Computed values

With PBEsol, with independent particles, we obtain for tetragonal Ir2PY in No. 141 (gap: HSE06, wavelength: 365, period: 100, width: 30, height: 150) a film's refractive index n at 365 nm of 2.62 and a film's extinction coefficient k at 365 nm of 2.38. With vdW-DF3-opt2, we obtain for GaGeSe in R-3m a magnetic moment of 0.00 μB per atom. With phonons at Γ and the response to a field (r²SCAN), we obtain for orthorhombic Al2GeN4Zn in No. 31 (temperature: 300, bands: hse06, carriers: electrons, doping: 19) a static permittivity, as AMSET was given it of 8.9 and a polar phonon's effective energy of 91 meV. With DFT-r2SCAN, we obtain for Ta4Co2N in Fd-3m a density of 14.77 g/cm³, an energy above competing phases of -32 meV/atom, a cohesive energy of 7.13 eV/atom and a states at Fermi level of 0.49 per eV per atom. With DFT-r2SCAN, we obtain for the orthorhombic Cu2GeSe4Sr (010) surface in No. 40 a surface energy of 0.48 J/m². With r²SCAN+rVV10, we obtain for orthorhombic Bi7La3 in No. 65 a volume of 31.5 Å³ per atom. With Boltzmann equation in r²SCAN, with Cd's mass set to 200.6, we obtain for BeCdGe2As4 in I-4 (temperature: 300, mass of: Cd, mass: 200.6) a share of the lattice thermal conductivity that is tunnelling between modes at 300 K by the Boltzmann equation in r2SCAN, with one element's mass changed of 0.40 %, a share of the heat-carrying phonons' scattering that is by four-phonon collisions at 300 K by the Boltzmann equation in r2SCAN, with one element's mass changed of 9.2 %, a free path beyond which half of the heat is carried at 300 K by the Boltzmann equation in r2SCAN, with one element's mass changed of 276.1 nm, a lattice thermal conductivity along a at 300 K by the Boltzmann equation in r2SCAN, with one element's mass changed of 11.54 W/(m K), a lattice thermal conductivity along b at 300 K by the Boltzmann equation in r2SCAN, with one element's mass changed of 11.54 W/(m K) and a lattice thermal conductivity along c at 300 K by the Boltzmann equation in r2SCAN, with one element's mass changed of 8.42 W/(m K). With DFT-r2SCAN, we obtain for hexagonal Ge3Mn5 in No. 193 a bulk modulus of 104 GPa.